Computed values

crystal  system  theory  remark  result
Cu(hfac)(vtms) adsorbed on Al-terminated θ-CuAl2(001) precovered with 15.9 Al per nm²  1.83 nm² cell, hfac: hexafluoroacetylacetonate, vtms: vinyltrimethylsilane, SiC5H12  optB88-vdW//rev-vdW-DF2  the same calculation in rev-vdW-DF2 missed its lab check on clean surfaces; the surface itself rearranges; a bond is so stretched that an adsorbate may be little more than its pieces; an adsorbed state may be short-lived; it may split as it lands  adsorption energy (negative if bound) -3.26 eV; change in adsorption energy from the clean surface (positive if weaker) 0.42 eV
polar orthorhombic HfO₂ (space group 29) with a cation-site Te fraction of 12.5%  mechanically free, single Hf₂₈Te₄O₆₄ SQS, monodomain, long axis as 1, polarization as 3, sign of P taken from the fluorite reference  PBEsol  not checked against measurements  piezoelectric constant e31 -1.58 C/m²; piezoelectric constant e32 -1.17 C/m²; piezoelectric constant e15 -0.38 C/m²; piezoelectric constant e24 0.56 C/m²
CH₂CH(ads) → CH₂C(ads) + H(ads) on ε-TaN(101̄1) (N termination)  -  RPBE//rev-vdW-DF2  not checked against measurements  reaction energy (each species adsorbed separately) -0.59 eV
an O vacancy holding one H in amorphous InGaZnO4 of low density (5.53 g/cm³)  charge +1, with H bonded to Ga at 1.63 Å, Zn at 1.76 Å, and 2.48 Å from the nearest O  r²SCAN  a learned potential made the glass; this method's wavenumbers just missed their lab check  highest harmonic wavenumber of H 1720 cm-1; Bader charge of H -0.45 e